r²SCAN predicts that a (10-10)-oriented surface of Lu6RhBi2 intermetallic [P-62m, hexagonal] has a surface energy of 0.87 J/m².
r²SCAN gives the (221) surface of CaMg4Sn2 [P42/mnm] a surface energy of 0.65 J/m².
r²SCAN predicts that a (110)-oriented surface of Sc3AuO (scandium gold oxide) [Imma, orthorhombic] has a surface energy of 1.70 J/m².
r²SCAN gives a (0001)-oriented surface of ScNi2Ge (scandium nickel germanide) [P63/mmc, hexagonal] (nonmagnetic calculation) a surface energy of 1.68 J/m².
r²SCAN predicts that a (001)-oriented surface of AgNiPd2O6 (silver nickel palladium oxide) [C2/m, monoclinic] (remark: may be polar) has a surface energy of 0.64 J/m².
r²SCAN+rVV10 predicts that a (010)-oriented surface of arsenopyrite-type RuSbTe [P21/c, monoclinic] has a surface energy of 1.26 J/m².
r²SCAN+rVV10 predicts that a (102)-oriented surface of ErZnAsO [P4/nmm, tetragonal] has a surface energy of 0.96 J/m².
r²SCAN+rVV10 predicts that the (112) surface of HfBeBi [P4/nmm] (remark: perhaps lowered by a distortion) has a surface energy of 0.37 J/m².
r²SCAN gives a (011)-oriented surface of SrNb2O6 (strontium niobium oxide) [P21/c, monoclinic] a surface energy of 0.97 J/m².
r²SCAN+rVV10 predicts that the (401) surface of SrZnSb2 [Pnma] has a surface energy of 0.59 J/m².
PBEsol predicts that a (001)-oriented surface of Sc2Rh3Ge5 (scandium rhodium germanide) [C2/c, monoclinic] has a surface energy of 1.01 J/m².
r²SCAN predicts that a (120)-oriented surface of Ag2GeO3 [P212121, orthorhombic] has a surface energy of 0.57 J/m².